[DFT-r2SCAN] amorphous InGaZnO₄, O atom (bonded to 1 In and 2 Ga; 2.73 Å from the defect) at interstitial H (charge -1; as H on metal; nearest metals Zn at 1.6 Å, Ga at 1.8 Å, Ga at 2.7 Å, In at 3.1 Å and Ga at 3.3 Å) (remark: not checked against measurements; a learned potential made the glass; usually not the lowest form at this charge; without the cell's charged background, about 0.2 eV higher per unit of positive charge; with the core hole its sign may differ): initial-state O 1s binding-energy shift (relative to its element's mean in the defect-free film) = -0.15 eV, initial-state O 1s binding-energy shift (relative to the same atom without the defect) = -0.18 eV